LaPS (Pnma, orthorhombic), substitutional As on the S site, multiplicity 4, Wyckoff letter c, fractional position 0.01, 0.25, 0.31 by r²SCAN with HSE06 band edges => unpaired electrons (charge +1) 0.00, unpaired electrons (charge 0) 1, unpaired electrons (charge -1) 0.00
CaZr2TeO8 (Cmmm), Ca vacancy by r²SCAN with HSE06 band edges (remark: further charges may be stable) => unpaired electrons (charge +2) 0.00, unpaired electrons (charge 0) 0.00, unpaired electrons (charge -1) 1, unpaired electrons (charge -2) 0.00
W<sub>3</sub>ZrFr<sub>2</sub>O<sub>12</sub> (C2, monoclinic), substitutional N on the O site, multiplicity 4, Wyckoff letter c, fractional position 0.13, 0.69, 0.69 by r²SCAN with HSE06 band edges => unpaired electrons (charge +3) 0.00, unpaired electrons (charge +2) 1, unpaired electrons (charge +1) 0.00, unpaired electrons (charge -1) 0.00
InAsS3 (Pnma), F on S's site, site 4c at 0.0 0.25 0.88 by r²SCAN+rVV10 with HSE06 band edges (remark: further charges may be stable) => unpaired electrons (charge +1) 0.00, unpaired electrons (charge 0) 1